Benchmark for CrB-type YSi

### Density
| source | value | notes |
|---|---|---|
| PBE | 4.481 g/cm³ | calculated |
| PBEsol | 4.611 g/cm³ | calculated |
| r2SCAN+rVV10 | 4.5 g/cm³ | calculated |
| r2SCAN | 4.47 g/cm³ | calculated |
| derived from the RPA on the volume (on r2SCAN's orbitals) | 4.54 g/cm³ | calculated |
| lab | 4.515 g/cm³ | X-ray |

### Band gap
| source | value | notes |
|---|---|---|
| PBE | 0.00 eV | calculated |
| mBEEF | 0.00 eV | calculated |
| LAK | 0.00 eV | calculated |
| PBEsol | 0.00 eV | calculated |
| r2SCAN+rVV10+SOC | 0.00 eV | calculated |
| vdW-DF3-opt2 | 0.00 eV | calculated |
| HSE06 | 0.00 eV | calculated |
| LDA | 0.00 eV | calculated |
| HSE12 | 0.00 eV | calculated |
| r2SCAN+SOC | 0.00 eV | calculated |
| optB88-vdW | 0.00 eV | calculated |
| TPSS | 0.00 eV | calculated |
| r2SCAN | 0.00 eV | calculated |
| RPBE | 0.00 eV | calculated |
| lab | 0 eV | metallic, no gap |

### Resistivity at 300 K
| source | value | notes |
|---|---|---|
| r2SCAN | 23.91 μΩ cm | calculated |
| PBEsol | 22.8 μΩ cm | calculated |
| lab | 51 μΩ cm | 293 K |

### Formation energy
| source | value | notes |
|---|---|---|
| PBEsol | -0.93 eV/atom | calculated |
| PET-MAD-S 1.6 (machine-learned potential) | -0.915 eV/atom | calculated |
| HSE06 | -0.91 eV/atom | calculated |
| HSEsol | -0.961 eV/atom | calculated |
| revTPSS | -0.976 eV/atom | calculated |
| vdW-DF-cx | -0.929 eV/atom | calculated |
| PBE0 | -0.906 eV/atom | calculated |
| r2SCAN+D4 | -0.917 eV/atom | calculated |
| r2SCAN+D3 | -0.936 eV/atom | calculated |
| MS2 | -0.829 eV/atom | calculated |
| BEEF-vdW, with its ensemble's spread | -0.84 eV/atom | calculated |
| PET-MAD (a learned potential that was trained on r2SCAN), at its own relaxed structure and not DFT's | -0.915 eV/atom | calculated |
| PBE | -0.862 eV/atom | calculated |
| r2SCAN | -0.9 eV/atom | calculated |
| lab | -135 kJ/mol, or -0.698 eV/atom | formation enthalpy, 298 K |